First-principles data

Ag diffusion along the coincidence interface of Cu(111) with Ta-terminated trigonal Ta2N(0001), 13:9 surface unit cells, twist angle 13.9°, in-plane strain in Ta2N of -1.2% and -1.2% / DFT-PBEsol (remark: the same calculation in r2SCAN missed its lab check; an idealized interface) / activation energy including any defect formation (along [-101]): 1.78 eV / activation energy including any defect formation (along [1-21]): 1.78 eV / activation energy in the easiest direction minus the bulk's: -0.14 eV / activation energy in the easiest direction minus the bulk's, plus the segregation energy: -0.35 eV
Zr diffusion in bulk Mo / DFT-PBEsol (remark: the same calculation in r2SCAN missed its lab check) / activation energy including any defect formation: 4.18 eV
Al diffusion along the coincidence interface of Cu(111) with two sheets of graphene, near-coincidence match of 12:13 surface cells, in-plane rotation 16.1°, misfit accommodated by straining graphene -1.5% and -1.5% / rev-vdW-DF2 (remark: the same calculation in r2SCAN missed its lab check; an idealized interface) / activation energy including any defect formation (along [-101]): 1.44 eV / activation energy including any defect formation (along [1-21]): 1.44 eV / activation energy in the easiest direction minus the bulk's: -0.32 eV / activation energy in the easiest direction minus the bulk's, plus the segregation energy: -0.40 eV
in-plane F diffusion at the Rh(111)/TiN(111) coincidence interface (Ti-terminated TiN), 16:13 surface unit cells, twist angle 13.9°, in-plane strain in TiN of -0.4% and -0.4% / DFT (r2SCAN) (remark: this method missed its lab check; an idealized interface) / activation energy including any defect formation (along [-101]): 1.90 eV / activation energy including any defect formation (along [1-21]): 1.90 eV / activation energy in the easiest direction minus the bulk's: -0.56 eV / activation energy in the easiest direction minus the bulk's, plus the segregation energy: -2.84 eV
grain boundary diffusion of Ca along the Σ5 (310)[001] symmetric tilt grain boundary in fcc Rh / RPBE (remark: the same calculation in r2SCAN missed its lab check) / activation energy including any defect formation (along [001]): 2.65 eV / activation energy including any defect formation (along [1-30]): 2.95 eV / activation energy in the easiest direction minus the bulk's: -0.25 eV / activation energy in the easiest direction minus the bulk's, plus the segregation energy: -1.95 eV
grain boundary diffusion of Ta along the Σ5 (210)[001] symmetric tilt grain boundary in fcc Ir / RPBE (remark: the same calculation in r2SCAN missed its lab check) / activation energy including any defect formation (along [001]): 2.79 eV / activation energy including any defect formation (along [1-20]): 2.83 eV / activation energy in the easiest direction minus the bulk's: -1.32 eV / activation energy in the easiest direction minus the bulk's, plus the segregation energy: -1.48 eV
C diffusion along the fcc Cu Σ3[1-10](111) STGB / DFT (r2SCAN) (remark: this method missed its lab check) / activation energy including any defect formation (along [1-10]): 0.97 eV / activation energy including any defect formation (along [11-2]): 0.97 eV / activation energy in the easiest direction minus the bulk's: -0.19 eV / activation energy in the easiest direction minus the bulk's, plus the segregation energy: -0.23 eV
grain boundary diffusion of H along the Σ5 (310)[001] symmetric tilt grain boundary in fcc Au / RPBE (remark: the same calculation in r2SCAN missed its lab check) / activation energy including any defect formation (along [001]): 0.13 eV / activation energy including any defect formation (along [1-30]): 0.23 eV / activation energy in the easiest direction minus the bulk's: -0.01 eV / activation energy in the easiest direction minus the bulk's, plus the segregation energy: -0.35 eV
O diffusion along the coincidence interface of Cu(111) with Al-terminated α-Al2O3(0001), matched at 13:4 surface cells, rotated by 13.9°, Al2O3 strained by -4.2% and -4.2% / DFT (r2SCAN) (remark: this method missed its lab check; an idealized interface; the cell's two interfaces act on each other across the thin layer) / activation energy including any defect formation (along [-101]): 2.02 eV / activation energy including any defect formation (along [1-21]): 2.02 eV / activation energy in the easiest direction minus the bulk's: 1.42 eV / activation energy in the easiest direction minus the bulk's, plus the segregation energy: -1.41 eV
F diffusion along the coincidence interface of Ru(0001) with Si-terminated 3C-SiC(111), 4:3 surface unit cells, twist angle 30°, in-plane strain in SiC of 1.4% and 1.4% / DFT-PBEsol (remark: the same calculation in r2SCAN missed its lab check; an idealized interface) / activation energy including any defect formation (along [2-1-10]): 1.47 eV / activation energy including any defect formation (along [01-10]): 1.47 eV
S diffusing along the (11-22)[1-100] STGB of hcp Ru / DFT (r2SCAN) (remark: this method missed its lab check) / activation energy including any defect formation (along [1-100]): 2.77 eV / activation energy including any defect formation (along [11-2-3]): 2.12 eV / activation energy in the easiest direction minus the bulk's: -0.88 eV / activation energy in the easiest direction minus the bulk's, plus the segregation energy: -1.76 eV
grain boundary diffusion of H along the Σ5 (210)[001] symmetric tilt grain boundary in fcc Al / DFT (r2SCAN) (remark: this method missed its lab check) / activation energy including any defect formation (along [001]): 0.26 eV / activation energy including any defect formation (along [1-20]): 0.26 eV / activation energy in the easiest direction minus the bulk's: 0.05 eV / activation energy in the easiest direction minus the bulk's, plus the segregation energy: -0.29 eV
N diffusion along the coincidence interface of Ru(0001) with N-terminated TiN(111), 16:13 surface unit cells, twist angle 13.9°, in-plane strain in TiN of 0.3% and 0.3% / DFT (r2SCAN) (remark: this method missed its lab check; an idealized interface; some host atoms leave their sites in the lowest form) / activation energy including any defect formation (along [2-1-10]): 1.63 eV / activation energy including any defect formation (along [01-10]): 1.63 eV / activation energy in the easiest direction minus the bulk's: 0.62 eV / activation energy in the easiest direction minus the bulk's, plus the segregation energy: -0.18 eV
interfacial diffusion of Al at the Cu(111)/W(110) coincidence interface, 10:8 interface supercell, azimuthal rotation 5.3°, misfit strain of -0.3% and -2.3% taken up by W / DFT-PBEsol (remark: the same calculation in r2SCAN missed its lab check; an idealized interface) / activation energy including any defect formation (along [-101]): 1.94 eV / activation energy including any defect formation (along [1-21]): 1.85 eV / activation energy in the easiest direction minus the bulk's: -0.13 eV / activation energy in the easiest direction minus the bulk's, plus the segregation energy: -0.26 eV
interphase-boundary diffusion of H along coincidence-matched Ir(111)/Ta-terminated WC-prototype TaN(0001), 16:13 surface unit cells, twist angle 13.9°, in-plane strain in TaN of 2.7% and 2.7% / RPBE (remark: the same calculation in r2SCAN missed its lab check; an idealized interface) / activation energy including any defect formation (along [-101]): 1.14 eV / activation energy including any defect formation (along [1-21]): 1.14 eV / activation energy in the easiest direction minus the bulk's: 0.83 eV / activation energy in the easiest direction minus the bulk's, plus the segregation energy: -0.33 eV
interfacial diffusion of N at the Cu(111)/Ru(0001) coincidence interface, 13:12 interface supercell, azimuthal rotation 16.1°, misfit strain of -2.7% and -2.7% taken up by Ru / RPBE (remark: the same calculation in r2SCAN missed its lab check; an idealized interface; metastable, as the host can rebuild around the defect) / activation energy including any defect formation (along [-101]): 1.11 eV / activation energy including any defect formation (along [1-21]): 1.11 eV / activation energy in the easiest direction minus the bulk's: 0.25 eV / activation energy in the easiest direction minus the bulk's, plus the segregation energy: -1.49 eV
transgranular (lattice) diffusion of Cl in fcc Ag / DFT-PBEsol (remark: the same calculation in r2SCAN missed its lab check) / activation energy including any defect formation: 1.41 eV
Si self-diffusion along the Σ3 (112)[1-10] symmetric tilt grain boundary in diamond-cubic Si, charge 0 / DFT-PBEsol (remark: not checked against measurements; a filled level lies in the conduction band, so the defect's own charge may not be the cell's) / activation energy including any defect formation (along [11-1]): 3.08 eV
Si diffusion along the Σ3 (112)[1-10] symmetric tilt grain boundary in bcc W / DFT-PBEsol (remark: the same calculation in r2SCAN missed its lab check) / activation energy including any defect formation (along [1-10]): 4.71 eV / activation energy including any defect formation (along [11-1]): 4.63 eV / activation energy in the easiest direction minus the bulk's: -0.34 eV / activation energy in the easiest direction minus the bulk's, plus the segregation energy: -0.68 eV
In diffusion along the coincidence interface of Rh(111) with Al-terminated α-Al2O3(0001), 3:1 surface unit cells, twist angle 30°, in-plane strain in Al2O3 of -2.2% and -2.2% / RPBE (remark: the same calculation in r2SCAN missed its lab check; an idealized interface; the cell's two interfaces act on each other across the thin layer) / activation energy including any defect formation (along [-101]): 1.65 eV / activation energy including any defect formation (along [1-21]): 1.65 eV / activation energy in the easiest direction minus the bulk's: -1.52 eV / activation energy in the easiest direction minus the bulk's, plus the segregation energy: -1.97 eV
O diffusion along the coincidence interface of Ir(111) with Si-terminated 3C-SiC(111), 4:3 surface unit cells, twist angle 30°, in-plane strain in SiC of 1.9% and 1.9% / DFT-PBEsol (remark: the same calculation in r2SCAN missed its lab check; an idealized interface) / activation energy including any defect formation (along [-101]): 1.69 eV / activation energy including any defect formation (along [1-21]): 1.69 eV / activation energy in the easiest direction minus the bulk's: -0.96 eV / activation energy in the easiest direction minus the bulk's, plus the segregation energy: -3.53 eV
interfacial diffusion of Zn at the Cu(111)/Ti(0001) coincidence interface, 4:3 interface supercell, azimuthal rotation 30°, misfit strain of -0.6% and -0.6% taken up by Ti / DFT-PBEsol (remark: the same calculation in r2SCAN missed its lab check; an idealized interface) / activation energy including any defect formation (along [-101]): 1.51 eV / activation energy including any defect formation (along [1-21]): 1.51 eV